DFT results

Calculations on a substitutional copper impurity at the palladium site ($\mathrm{Cu_{Pd}}$) in CoPdO$_2$ delafossite (25% Cu) with DFT (PBEsol) yield a unit-cell parameter a of 2.808 Å, a unit-cell edge length c of 17.52 Å, an average nearest-neighbor distance at the 2-coordinate dopant site of 1.918 Å and a change in average atomic volume of -1.025 %.
With DFT (PBE), we obtain for the (10-10) surface of Ni$_2$HfSb (P6$_3$/mmc, no. 194) (7.3 Å film) a calculated band gap of 0.00 eV.
With PW91, we obtain for the (100) surface of ordered Ge$_{0.5}$Si$_{0.5}$O$_2$ (P-42$_1$m, no. 113) (8.5 Å film) an ionization energy of 8.45 eV.
Calculations on a neutral O interstitial in Hf2ReIr (Fm-3m) (32-atom cell, from the pure elements) with DFT (PBEsol) yield a defect formation energy of -1.79 eV.